First-principles data

Q: What does transition-state theory on rev-vdW-DF2//r2SCAN+rVV10 give for the reaction Ti(NMe2)4 → Ti(NMe2)3* + NMe2* (Ti(NMe2)4 = tetrakis(dimethylamido)titanium) at a full inhibitor layer of aniline (bound by aniline → C6H6N* + ½ H2; 1.9 per nm²) on bare Ru(0001) (1.57 nm² cell, gas at 10 Pa) (remark: not checked against measurements; from a constrained structure, not a true saddle; with estimated vibrations)?
A: The common logarithm of the forward reaction rate coefficient (per second, from the adsorbed state) at 250 °C is -5.0.

Task: estimate the HSE06 ΔSCF on r2SCAN geometries result for an aluminum substitutional paired with a carbon substitutional in Ge (at the measured lattice, charge -1, atom: Al with 1 C at 2.06 Å and 3 Ge at 2.50 to 2.51 Å, part of the defect) (remark: such values missed their lab check, which had only other elements; one k-point can split like atoms by about 0.3 eV).
Answer: Al 2p binding energy minus that of aluminum substituting for germanium in charge state -1 0.54 eV

Task: estimate the PBE0-D3(BJ)//ωB97X-D3(BJ) result for gaseous Ga(O2CH)2 (name: bis(formato)gallium) (remark: not checked against measurements).
Answer: vertical ionization potential 8.64 eV, adiabatic ionisation energy 7.13 eV, VEA 1.47 eV, adiabatic EA with rearrangement of the anion 2.58 eV and anion VDE (rearranged anion structure) 3.59 eV

Q: What does transition-state theory on HSE06-D3(BJ)//r2SCAN+rVV10 give for the reaction O-H* + GaEt3 → O-GaEt2* + C2H6 (first ligand exchange) on hydroxylated wz-ZnO(0001) with 5.6 bridging OH per nm² (in-plane supercell area 1.08 nm²) (remark: r2SCAN+rVV10 missed its lab check on barriers; the polar slab has an unscreened field)?
A: The lg(k/s⁻¹), intermediate → TS, at 100 °C is -0.2, the lg(k/s⁻¹), intermediate → TS, at 200 °C is 2.5, the lg(k/s⁻¹), intermediate → TS, at 300 °C is 4.3 and the lg(k/s⁻¹), intermediate → TS, at 400 °C is 5.5.

Q: What does HSE06 (partly with r2SCAN force constants) + T-matrix and Boltzmann transport give for vanadium substituting for aluminum in AlN (direction-averaged, q = +2, n$_{def}$ = 1e20 cm⁻³, carrier-phonon scattering not included) (remark: the same calculation in r2SCAN missed its lab check on dopants that give free carriers; the defect's scattering is probably a little low)?
A: The suppression of the phonon thermal conductivity at 300 K is 38 % and the additional thermal resistivity at 300 K is 1.8 m K/kW.

Task: estimate the ωB97X-D3(BJ) result for gaseous Ru(NMe2)3⁺ (singlet, cation of: tris(dimethylamido)ruthenium).
Answer: zero-point energy correction 6.779 eV

Task: estimate the HISS result for (O$_{2}$)_i in amorphous In–Ga–Zn–O (In:Ga:Zn = 3:1:1) (Fermi energy at the conduction band edge, relative to gaseous O$_{2}$) (remark: a learned potential made the glass; not checked against measurements, and a related check on crystals missed; without dispersion).
Answer: σ(E$_{f}$) across void-adjacent sites for q = 0 0.31 eV, σ(E$_{f}$) across void-adjacent sites for q = -1 0.37 eV and σ(E$_{f}$) across void-adjacent sites for q = -2 0.35 eV

Task: estimate the rev-vdW-DF2 result for a 2-atom Pd cluster on hydroxylated α-Al2O3(0001), with 15.3 bridging OH per nm² (unreacted with the surface) (remark: the same calculation in r2SCAN+rVV10 missed its lab check).
Answer: energy of the heaped or upright form less the flat-lying form 0.18 eV

Task: estimate the optB88-vdW//rev-vdW-DF2 result for CuCl adsorbed on Al-terminated θ-CuAl2(001) precovered with 5.5 Cl per nm² (1.46 nm² cell) (remark: the same calculation in rev-vdW-DF2 missed its lab check on clean surfaces; the layer rearranges into a higher form than its reference, and a lower one may exist; an adsorbed state may be short-lived).
Answer: ΔE$_{ads}$ relative to the clean surface (positive = weaker adsorption) 0.62 eV

Task: estimate the DFT (r2SCAN) result for a Si dangling bond (backed by two Si and one O) near the interface of Al-doped HfO2/SiO2 on Si(001) (0.5 Å into the Si from interface 4, the lower (001) face of Si against SiO2) (remark: one site in one model; the same calculation in HSE06 failed its lab check).
Answer: ε(+1/0) − E$_{VBM}$, Si 0.00 eV

Q: What does r2SCAN ΔSCF on r2SCAN+rVV10 geometries give for an N atom (bonded to H and 2 C, and to Hf of the surface; donating an H bond to O) of intact adsorbed HNMe2 on hydroxylated monoclinic HfO$_{2}$ ($\bar{1}$11) facet with 2.3 terminal OH and 2.3 μ-OH groups per nm² (adsorbed at a surface density of 0.76 × 10¹⁴ per cm²) (remark: its lab check passed, but had no case like this)?
A: The N 1s binding energy (referenced to the vacuum level of the adsorbate-free surface, calibrated to one measured line) is 404.56 eV.

Task: estimate the HISS + transition-state theory with a kT/h prefactor result for a-Al$_{2}$O$_{3}$/a-In$_{3}$GaZn$_{2}$O$_{8}$ interface with a nearby oxygen vacancy (5.2 Å into the amorphous Al2O3 from interface 1, total charge +2, reaction: H in the O vacancy + H on a nearby anion → the vacancy + H2) (remark: one path at one site in one model; an end point may not be fully relaxed; may include a change elsewhere in the stack; not checked against measurements).
Answer: log10 of the ZPE-corrected reverse rate constant in s⁻¹ at 125 °C -2.8 and log10 of the ZPE-corrected reverse rate constant in s⁻¹ at 400 °C 3.9

Task: estimate the r2SCAN+rVV10 result for an inhibitor layer of methanesulfonic acid (bound by MeSO3H + NH2* → CH3SO3* + NH3) on amorphous Si$_{3}$N$_{4}$ surface with 4.3 NH$_{2}$ nm⁻² and 4.3 NH nm⁻² (A = 1.16 nm², θ = 0.9 molecules nm⁻²) (remark: one patch of a glass that a learned potential made; the slab has a lower form).
Answer: θ$_{vdW}$ 0.19, largest pinhole diameter 9.3 Å and mean h$_{top}$ of the molecules, measured from the surface 2.6 Å

Task: estimate the PW6B95-D3(BJ)//ωB97X-D3(BJ) result for the bimolecular gas-phase exchange MoF$_{6}$ + Al(C$_{2}$H$_{5}$)$_{3}$ → Mo(C$_{2}$H$_{5}$)F$_{5}$ + Al(C$_{2}$H$_{5}$)$_{2}$F (remark: not checked against measurements).
Answer: enthalpy barrier at 298 K with respect to the free reactants on the singlet potential energy surface -16.5 kJ mol⁻¹

Q: What does ωB97X-D3(BJ) give for the gas-phase silylation Pt(MeCp)(CH3)3 + SiH4 → Pt(SiH3)(CH3)3 + MeCpH (MeCpH: 1-methylcyclopentadiene)?
A: The length of the newly formed H–C bond in the second product is 1.11 Å and the Mayer bond order of the second product's new hydrogen–carbon bond is 0.92.

Task: estimate the r2SCAN on r2SCAN+rVV10 geometries result for a Si atom (in C3H9Si; bonded to 3 C, and to Si of the surface) of reacted SiMe3F (split into C3H9Si (on Si) and F (on Si)) on bare Si(100), with buckled dimers (p(2×2)) (coverage 0.85 per nm²) (remark: other products may be lower).
Answer: ground-state QTAIM charge of Si 2.40 e, Si Bader charge (core-hole state, incl. hole charge) 1.00 e and adsorbate Bader electron gain in the core-hole state (overstates charge transfer) 1.08

Task: estimate the rev-vdW-DF2 result for N/Ti-terminated TiN(100) with adsorbed Ti(HF)NF$_{3}$ (remark: some starts fell apart, so it may be short-lived).
Answer: q$_{Bader}$(ads) -1.38 e, work function change upon adsorption at one adsorbate per 1.07 nm² 1.22 eV and top harmonic vibrational frequency of the adsorbed species 2571 cm⁻¹

Q: What does PBE0-D3(BJ) give for the gas-phase reaction AuMe(NCMe) → AuMe + MeCN (NCMe: acetonitrile) (remark: this method missed its lab check)?
A: The BDE at 298 K is 110.5 kJ mol⁻¹ and the ΔS(298 K, 1 bar) for the reaction is 134 J/(mol K).

Task: estimate the RPBE result for Al (Fm-3m) (in shear on (001) along [100], other stresses relaxed) (remark: not checked against measurements; in r2SCAN an instability sets in before the peak).
Answer: engineering shear strain γ$_{m}$ corresponding to the stress maximum 17.5 %

Q: What does transition-state theory on rev-vdW-DF2//r2SCAN+rVV10 give for the reaction [C3H7O]* + HfCp(NMe2)3 → NMe2* + [C3H7O]Hf(C5H5)(NMe2)2 (HfCp(NMe2)3 = (cyclopentadienyl)tris(dimethylamido)hafnium) at a full inhibitor layer of isopropanol (bound by iPrOH → C3H7O* + ½ H2; 4.0 per nm²) on clean W(110) (surface cell area 1.48 nm², p = 10 Pa) (remark: not checked against measurements; a structure isn't fully relaxed; an inhibitor lifts off the surface, over an unknown barrier; an upper limit; from a constrained structure, not a true saddle; the final products' energy is unknown; the true top may be higher; with estimated vibrations)?
A: The common logarithm of the net per-site reaction rate in s⁻¹ at 150 °C, competition from other reactions ignored is -28.4, the common logarithm of the net per-site reaction rate in s⁻¹ at 250 °C, competition from other reactions ignored is -24.3 and the common logarithm of the net per-site reaction rate in s⁻¹ at 350 °C, competition from other reactions ignored is -21.5.

Q: What does DFT (r2SCAN) give for interstitial H next to interstitial O in beta-Ga2O3 (C2/m) (in its lowest form at each charge) (remark: not checked against measurements)?
A: The lowest principal value of the defect elastic dipole, q = -1, Fermi energy at the valence-band maximum (expansion positive) is 14.3 eV, the elastic dipole tensor, middle principal component, q = -1, E$_{F}$ at VBM, positive if the defect expands the lattice is 19.4 eV and the highest elastic dipole principal value for the defect with charge -1, Fermi level at the top of the valence band (expansion positive) is 21.0 eV.

Task: estimate the ωB97M-V//PBE0-D3(BJ) result for the gas-phase reaction Ir(acac)(CO)2 + NH3 → Ir(NH2)(CO)2 + Hacac (acac: acetylacetonato) (remark: not checked against measurements).
Answer: ΔH$_{rxn}$ at 298 K 138.3 kJ mol⁻¹, reaction Gibbs energy, Δ$_{r}$G, at T = 298 K and p = 1 bar 123 kJ mol⁻¹, reaction Gibbs energy, Δ$_{r}$G, at T = 500 K and p = 1 bar 111 kJ mol⁻¹ and reaction Gibbs energy, Δ$_{r}$G, at T = 700 K and p = 1 bar 98 kJ mol⁻¹

Task: estimate the LAK on r2SCAN geometries result for an In atom (bonded to 5 O; 3.11 Å from the defect) at interstitial H (charge +1; as a hydroxyl; nearest metals Zn at 2.5 Å, In at 2.8 Å, In at 2.8 Å, Ga at 3.0 Å and In at 3.1 Å) in amorphous InGaZnO$_{4}$ quenched at 270 K/ps (remark: such values missed their lab check, which had only other elements; a learned potential made the glass).
Answer: ¹¹⁵In nuclear quadrupole coupling constant (C_Q) 170 MHz

Q: What does ωB97M-V//ωB97X-D3(BJ) give for gaseous RuOCl2 (name: dichlorooxoruthenium) (remark: a ground state's spin is unsure)?
A: The cation relaxation energy (E$_{relaxed}$ − E$_{neutral}$ geometry) is -0.10 eV and the energy change of the anion on relaxation from the neutral geometry is -0.31 eV.

Task: estimate the optB88-vdW//rev-vdW-DF2 result for the Ir adatom on O-precovered Ir(111) (9.7 O/nm²) (slab cell with a surface area of 1.03 nm²) (remark: the same calculation in rev-vdW-DF2 missed its lab check on clean surfaces; the layer rearranges into a higher form than its reference, and a lower one may exist; the search may have missed a lower arrangement of the layer).
Answer: formation energy relative to Ir(s) 0.95 eV and ΔE$_{ads}$ relative to the clean surface (positive = weaker adsorption) -0.78 eV

Q: What does B2GP-PLYP-D3(BJ)//ωB97X-D3(BJ) give for the gas-phase dissociative ionization e⁻ + dmamp → CH2NMe2⁺ + Me2CO + 2 e⁻ (parent molecule: 1-dimethylamino-2-methyl-2-propoxyl radical) (remark: not checked against measurements)?
A: The 0 K thermochemical threshold energy is 5.02 eV.

Task: estimate the scalar-relativistic r2SCAN result for an isolated neutral Ar–Se atom pair (lowest-energy state found, with respect to the isolated atoms) (remark: not checked against measurements).
Answer: potential energy of interaction with the atoms 0.5 Å apart 1184.2 eV, potential energy of interaction with the atoms 0.6 Å apart 655.5 eV, potential energy of interaction with the atoms 0.7 Å apart 397.9 eV, potential energy of interaction with the atoms 0.8 Å apart 258.7 eV, potential energy of interaction with the atoms 0.9 Å apart 172.2 eV and potential energy of interaction with the atoms 1 Å apart 114.9 eV

Task: estimate the r2SCAN+rVV10//rev-vdW-DF2 result for the reaction star-C4* → CCC* + C* on Si-terminated IrSi(011) (axes b < a < c) (star-C4: three bare carbon atoms around a fourth) (remark: the same calculation in rev-vdW-DF2 missed its lab check).
Answer: energy barrier for the surface reaction from the adsorbed initial state 1.46 eV

Q: What does rev-vdW-DF2//r2SCAN+rVV10 give for the ligand transfer F* + Hacac → acac* + HF, which hands acac to the added Al atom (originally bonded to 5 F) on α-AlF3(01-12) with one added AlF3 unit (1.92 nm² cell) (remark: r2SCAN+rVV10 missed its lab check on barriers; a higher saddle may lie on the way; a lower path may exist; the barrier may be largely the molecule's release from another site; the saddle may be that of another motion)?
A: The ΔE‡ relative to the adsorbed state is 1.63 eV, the E$_{TS}$ relative to the separated reactants is -0.38 eV, the reverse barrier from the adsorbed products is 0.88 eV and the E$_{a}$,overall (largest rise from any state to a later one, incl. desorption) is 1.63 eV.

Q: What does DFT-PBEsol give for the rutile modification of TiO$_{2}$ ((111) thin film at an equibiaxial strain of -1%, C2/m phase, axes of the rutile prototype with a ≤ b) (remark: the same calculation in PBEsol on the r2SCAN+rVV10 structure missed its lab check; its symmetry isn't settled)?
A: The electronic dielectric constant along a is 7.39, the optical dielectric constant along the b axis is 7.39 and the ε$_{∞}$ along c is 8.77.

Task: estimate the transition-state theory with Eckart tunneling on ωB97M-V//ωB97X-D3(BJ) result for the gas-phase silylation reaction WCl$_{5}$ + SiH$_{2}$Cl$_{2}$ → W(SiHCl$_{2}$)Cl$_{4}$ + HCl (remark: not checked against measurements; strong spin-orbit coupling is left out).
Answer: log10 k at 100 °C (high-pressure limit, k in cm³ molecule⁻¹ s⁻¹) -32.7, log10 k at 200 °C (high-pressure limit, k in cm³ molecule⁻¹ s⁻¹) -28.9, log10 k at 300 °C (high-pressure limit, k in cm³ molecule⁻¹ s⁻¹) -26.3 and log10 k at 400 °C (high-pressure limit, k in cm³ molecule⁻¹ s⁻¹) -24.5

Q: What does hybrid DFT (HSE06) give for one Si atom replacing C in the vicinity of the SiO$_{2}$/4H-SiC(1$\bar{1}$00) interface (a-SiO$_{2}$ side, 0.2 Å from interface 1, local coordination 1 O + 3 Si) (remark: one site in one model; one charge is only metastable; this method missed its lab check)?
A: The optical transition level for charge -1 → 0 above E$_{V}$ of 4H-SiC is 2.88 eV, the relaxation energy after the vertical transition from charge -1 to 0 is 0.76 eV and the mass-weighted displacement ΔQ between charge states 0 and -1 is 2.7 amu^½ Å.